{"compound": "Mg3HgSe4", "space_group": "P-43m", "system": "selenium vacancy", "method": "HSE06", "remark": "further charges may be stable", "(2+/0) thermodynamic transition level above the valence band edge [eV]": 1.37, "(2+/0) thermodynamic transition level below the conduction band edge [eV]": 0.96}
{"compound": "BaTi4O9", "space_group": "Pmmn", "system": "(011) surface plane, outermost layer BaO, subsurface O, from the bulk band edges", "method": "HSE06", "ionization potential (IP) [eV]": 6.60}
{"compound": "AlPS4", "space_group": "P-42c", "system": "sulfur self-interstitial", "method": "r²SCAN+rVV10 with HSE06 band edges", "(+/0) thermodynamic transition level above the valence band edge [eV]": 0.43, "(+/0) thermodynamic transition level below the conduction band edge [eV]": 3.30, "(0/2-) thermodynamic transition level above the valence band edge [eV]": 2.85, "(0/2-) thermodynamic transition level below the conduction band edge [eV]": 0.88}
{"compound": "Pb2ZrTiO6", "space_group": "R3m", "system": "molybdenum dopant on a titanium site", "method": "r²SCAN with HSE06 band edges", "(2+/+) thermodynamic transition level above the valence band edge [eV]": 2.36, "(2+/+) thermodynamic transition level below the conduction band edge [eV]": 1.53, "(+/0) thermodynamic transition level above the valence band edge [eV]": 2.63, "(+/0) thermodynamic transition level below the conduction band edge [eV]": 1.25, "(0/-) thermodynamic transition level above the valence band edge [eV]": 2.81, "(0/-) thermodynamic transition level below the conduction band edge [eV]": 1.07}
{"compound": "Ag5BiO4", "space_group": "P21/c", "system": "(10-1) surface plane, outermost layer half a plane of Ag, subsurface O, O, Ag2Bi, Ag2O4, Ag2Bi, O, O, 4 Ag and O, from the bulk band edges", "method": "r²SCAN", "electron affinity [eV]": 3.38}
{"compound": "YMgCu2", "space_group": "P63/mmc", "system": "(10-11) surface plane, outermost layer half a plane of Mg, subsurface Y", "method": "r²SCAN", "workfunction [eV]": 3.01}
{"compound": "La2Pd3AlSi4", "space_group": "P-4m2", "system": "(001) surface plane, outermost layer Pd, subsurface 2 Si", "method": "r²SCAN", "workfunction [eV]": 4.60}
{"compound": "C18H36La2O18S6", "space_group": "P-1", "system": "(01-1) surface plane, outermost layer H (out of CH2), subsurface O, H (out of H2S), half a plane of H, HS (out of H2S), CH (out of CH2) and CO, from the bulk band edges", "method": "r²SCAN+rVV10", "electron affinity [eV]": 1.46}
{"compound": "o-HfO2", "space_group": "Pca21", "system": "oxygen vacancy", "method": "HSE06", "(2+/+) thermodynamic transition level above the valence band edge [eV]": 3.73, "(2+/+) thermodynamic transition level below the conduction band edge [eV]": 2.36, "(+/0) thermodynamic transition level above the valence band edge [eV]": 3.88, "(+/0) thermodynamic transition level below the conduction band edge [eV]": 2.21, "(0/-) thermodynamic transition level above the valence band edge [eV]": 5.33, "(0/-) thermodynamic transition level below the conduction band edge [eV]": 0.75}
{"compound": "Pb0.061Cd0.939Te", "space_group": "F-43m", "system": "disordered solid solution", "method": "HSE06", "calculated energy gap [eV]": 1.42}
{"compound": "Li5NBr2", "space_group": "Immm", "system": "(100) surface plane, outermost layer Li5NBr2, subsurface Li5NBr2", "method": "r²SCAN", "outward shift δz of outer Li atoms with respect to mid-slab [angstrom]": -0.07, "outward shift δz of outer N atoms with respect to mid-slab [angstrom]": -0.20, "outward shift δz of outer Br atoms with respect to mid-slab [angstrom]": 0.06}
{"compound": "Sr2MgMoO6", "space_group": "I4/m", "system": "strontium vacancy", "method": "r²SCAN with HSE06 band edges", "remark": "further charges may be stable", "zero-phonon transition energy for electron capture by the q = -1 defect [eV]": 2.48, "lattice reorganization energy λ (e⁻ capture, initial q = -1) [eV]": 1.05, "average phonon energy for electron capture in charge state -1 [meV]": 50, "lower bound on the Huang–Rhys factor S for electron capture in charge state -1": 21.1, "configuration-coordinate crossing-point barrier for electron capture by the -1 charge state [eV]": 0.49, "luminescence band maximum for radiative capture of an electron by the defect with charge -1 [eV]": 1.43}
{"compound": "Hf4Al3", "space_group": "P6/mmm", "system": "Al_Hf–Hf_Al double antisite, charge: 0", "method": "r²SCAN", "energy required to interchange two atoms on nearby lattice sites [eV]": 2.72}
{"compound": "ZnRh2O4", "space_group": "Fd-3m", "system": "In on Zn's site", "method": "r²SCAN with HSE06 band edges", "remark": "further charges may be stable", "(+/0) thermodynamic transition level above the valence band edge [eV]": 2.81, "(+/0) thermodynamic transition level below the conduction band edge [eV]": 0.09}
{"compound": "Hf3O3N2", "space_group": "Cm", "system": "hafnium self-interstitial, growth conditions giving the lowest defect formation energy", "method": "r²SCAN with HSE06 band edges", "formation energy at the VBM for charge state -2 [eV]": 11.95}
{"compound": "Zr2TaRu5Si2", "space_group": "P4/mbm", "system": "dilute boron dopant on a silicon site", "method": "r²SCAN", "remark": "with a chemical potential of -1.73 eV for the replaced atom", "solution energy referenced to the solute's elemental chemical potential [eV]": -1.51}